DFT results

* 2H-tungsten(IV) sulfide, v(S)-Cl(S) complex: hybrid DFT (HSE06) (+/0) CTL above the VBM 0.49 eV, (+/0) CTL below the CBM 1.02 eV, (0/-) CTL above the VBM 1.21 eV, (0/-) CTL below the CBM 0.30 eV
* C₈H₄F₃N in P2₁/c, monoclinic, S(F), crystallographic site 4e, x/a = 0.2, y/b = 0.61, z/c = 0.25: r2SCAN+rVV10 with HSE06 band edges (+/0) CTL above the VBM 1.27 eV, (+/0) CTL below the CBM 3.50 eV, (0/-) CTL above the VBM 2.76 eV, (0/-) CTL below the CBM 2.01 eV
* baddeleyite-type hafnium(IV) oxide, Oᵢ-S(O) complex: PBE0 (remark: S_O–O_i(0) has rearranged away from the named sites) (0/2-) CTL above the VBM 3.57 eV
* cobalt phosphoselenide in Pbca, orthorhombic, F(Se): r2SCAN with HSE06 band edges (remark: further charges may be stable) (+/0) CTL above the VBM 1.12 eV, (+/0) CTL below the CBM 0.35 eV